Computed values

compound	space group	method	remark	result
trigonal AlGa3N4	P3m1, trigonal	BLYP+D3	-	electron effective mass 0.21 m_0
GaAl3S6	Cm	HSE06@PBE	-	calculated direct band gap 2.769 eV
trigonal Ti2HfSr3O9	P-3m1, trigonal	MACE-MPA-0 (machine-learned potential)	-	GH 100.7 GPa; Hill Young's modulus EH 251.6 GPa; C11 303.2 GPa; C12 102.1 GPa; C13 103.2 GPa; C33 281.8 GPa
tetragonal Zn2Sc	I4/mmm, tetragonal	PET-OMAD-S (machine-learned potential)	without LO-TO splitting	top zone-centre optical mode 206 cm⁻¹